DFT results

- SrPdP (11-20) (P6_3/mmc, #194), 6.1 Å film: r2SCAN density of states within about 0.2 eV of the Fermi level 0.866 states/eV per atom
- ZrAgZn2 (Fm-3m, #225): HSE06 density of states within about 0.2 eV of the Fermi level 0.359 states/eV per atom, mean Fermi velocity 6.532 10⁵ m/s
- HfTa4C5 (001) (I4/m, #87), 6.7 Å film: PBEsol (remark: doubtful) density of states within about 0.2 eV of the Fermi level 0.303 states/eV per atom
- Mg2Y3Au3Zn (010) (Amm2, #38), 6.5 Å film: r2SCAN density of states within about 0.2 eV of the Fermi level 0.906 states/eV per atom
- ScNi8P2 (001) (C2/m, #12), 20.2 Å film: r2SCAN+rVV10 density of states within about 0.2 eV of the Fermi level 0.671 states/eV per atom
- Mg4Pt5Cu (P4/mmm, #123): r2SCAN density of states within about 0.2 eV of the Fermi level 0.246 states/eV per atom
- YMnFeSi2 (100) (I-4m2, #119), 3.8 Å film: LDA density of states within about 0.2 eV of the Fermi level 1.020 states/eV per atom, spin polarisation near the Fermi level -29.64 %, largest spin moment on one atom 2.921 μB
- CaPtGa2, (010)-oriented slab, about 10 Å thick, with Ba for the outermost Ca: LDA (remark: doubtful) density of states within about 0.2 eV of the Fermi level 0.485 states/eV per atom
- Sr3In4Al2 (010) (C2/m, #12), 9.7 Å film: vdW-DF density of states within about 0.2 eV of the Fermi level 0.635 states/eV per atom
- HfCu2Al (10-10) (P6_3/mmc, #194), 7.2 Å film: rev-vdW-DF2 density of states within about 0.2 eV of the Fermi level 0.534 states/eV per atom
- Ag2In3 (100) (C2/m, #12), 9.0 Å film: PBEsol density of states within about 0.2 eV of the Fermi level 0.410 states/eV per atom
- BaIrAs2, (001) film, about 11 Å thick (on the ordered crystal's own axes), with Ru for the outermost Ir: PBEsol density of states within about 0.2 eV of the Fermi level 0.453 states/eV per atom
- EuNiSi2 (Cmcm, #63): HSE06 (remark: not the ground state) density of states within about 0.2 eV of the Fermi level 0.353 states/eV per atom, spin polarisation near the Fermi level 7.51 %, largest spin moment on one atom 6.831 μB
- VHfNbC3 (11-20) (P3m1, #156), 9.4 Å film: PBEsol density of states within about 0.2 eV of the Fermi level 0.456 states/eV per atom
- YNiGa (Pnma), (010) surface, 8.5 Å film: HSE12 density of states within about 0.2 eV of the Fermi level 0.396 states/eV per atom
- MoIr3Al2 (P4/mmm): MS-B86bl density of states within about 0.2 eV of the Fermi level 0.260 states/eV per atom